{"formula": "NiRu5", "sg": "P-6m2", "case": "+3.6% strain along the [1-100] axis, no transverse cell relaxation", "xc": "PBEsol", "minimum optical phonon frequency ω_min at the Γ point (imaginary modes negative) [cm^-1]": 79.82}
{"formula": "NiPtSi", "sg": "P3m1", "case": "[1-100] axis strained uniaxially by +3.6%", "xc": "HSEsol", "electronic DOS in a window of about ±0.2 eV centered on the Fermi energy [states/eV per atom]": 0.299, "E_strain [meV per atom]": 6.272, "uniaxial stress σ (positive in tension) [GPa]": 4.010}
{"formula": "HgCaI2", "sg": "R-3m", "xc": "LDA", "formation energy from the elements [eV/atom]": -1.37}
{"formula": "hcp Rh", "sg": "P63/mmc", "case": "at 4 GPa", "xc": "r²SCAN", "phonon resistivity ρph perpendicular to c at T = 300 K [μΩ cm]": 10.09, "phonon-limited electrical resistivity ρc at 300 K [μΩ cm]": 6.688, "e-ph coupling constant": 0.523, "electron mean free path (EMFP) at 300 K [nm]": 5.051, "experiment": "Rh (Fm-3m) at ambient pressure: electron–phonon coupling constant 0.27 (empirical, from tunnelling, Tc and specific heat); Rh (fcc, Fm-3m) at ambient pressure: resistivity 4.51 μΩ cm (293 K); Rh (phase not stated) at ambient pressure: resistivity 4.3 μΩ cm (around room temperature)"}
{"formula": "MnNi2Al", "sg": "Fm-3m", "xc": "PBEsol", "magnetic moment per atom [μB per atom]": 1.00}
{"formula": "Cd3MgSSe3", "sg": "R3m", "case": "(0001) in-plane biaxial strain of -1%", "xc": "PBEsol", "atomic volume [Å³/atom]": 26.4}
{"formula": "Ir2EuGe2", "sg": "I4/mmm", "xc": "r²SCAN", "minimum optical phonon frequency ω_min at the Γ point (imaginary modes negative) [cm^-1]": 99.75}
{"formula": "In2AgZnZr2", "sg": "P-6m2", "xc": "PET-MAD-S 1.6 (machine-learned potential)", "remark": "doubtful: the cell and its end members may not have kept one structure", "mixing energy relative to ZrAgIn and ZrZnIn in the P63/mmc structure [meV per atom]": 15.00}